DFT results

- tetragonal Sn2CdSe2Te [I4/mmm]: OFR2 density of states within about 0.2 eV of the Fermi level 0.204 states/eV per atom
- tetragonal BiTi2 [I4/mmm], at 2 GPa: TM density of states within about 0.2 eV of the Fermi level 1.165 states/eV per atom
- cubic SnAuNi2 [F-43m]: LAK density of states within about 0.2 eV of the Fermi level 0.582 states/eV per atom, mean Fermi velocity 6.190 10⁵ m/s
- rhombohedral Pb3Ge6C [R3m]: DFT (PBEsol) density of states within about 0.2 eV of the Fermi level 0.413 states/eV per atom
- tetragonal GaNiCo2 [P4/mmm], on the lattice of Pt2NiGa: r2SCAN meta-GGA density of states within about 0.2 eV of the Fermi level 0.745 states/eV per atom, mean Fermi velocity 3.010 10⁵ m/s, spin polarisation near the Fermi level -46.15 %, shear modulus (Hill average) 42.24 GPa, Young's modulus (Hill average) 104.2 GPa, elastic constant C11 106.3 GPa
- monoclinic SnTaZrSe6 [Cm], on the lattice of ZrTaSnS6: rVV10 density of states within about 0.2 eV of the Fermi level 0.255 states/eV per atom, shear modulus (Hill average) 34.96 GPa, Young's modulus (Hill average) 90.39 GPa, Poisson's ratio (Hill average) 0.293
- hexagonal Al3Co2W3 [P-62m]: r2SCAN+SOC density of states within about 0.2 eV of the Fermi level 0.580 states/eV per atom
- HfPt2Se5Te [P3m1]: DFT (PBEsol) density of states within about 0.2 eV of the Fermi level 0.181 states/eV per atom